| crystal | space group | method | result |
|---|---|---|---|
| monoclinic CaP₃ | C2/m | r²SCAN | shear elastic modulus 31.8 GPa; Young's modulus 80.6 GPa; Poisson's ratio 0.27; ρ 2.69 g/cm3; bulk modulus 57.1 GPa; universal anisotropy factor AU 0.79 |
| monoclinic Au₄Ca₃P₂ | C2/m | r²SCAN | real dielectric function ε1(633 nm) 13; imaginary part of the relative permittivity at 633 nm 18 |
| Rb3Ag2CeCl9 | P-3m1 | r2SCAN+rVV10 | magnetic moment per atom 0.00 μ_B/atom |
| tetragonal LiRbSe₂Zn | I-4m2 | r²SCAN | in-plane electron effective mass m*ab 0.22 m_e; electron effective mass along c 0.26 m_e |
| Ba2RhIrSi2 | P-4m2 | r2SCAN+rVV10 | Ir–Si nearest-neighbor distance 2.38 Å; Rh–Si nearest-neighbor distance 2.38 Å; Ba–Si nearest-neighbor distance 3.36 Å |
| tetragonal Cd₄MnSeTe₄ | I-4 | r2SCAN+rVV10 | hole eff. mass (ab plane) 1.1 m_e; mh* (∥ c) 0.81 m_e |
| monoclinic AgBaNpO₅ | C2/c | r²SCAN | computed band gap Eg 0.87 eV |
| monoclinic CrLi₄O₆Ta | C2 | r2SCAN+U | CBM effective mass 2.30 m_e |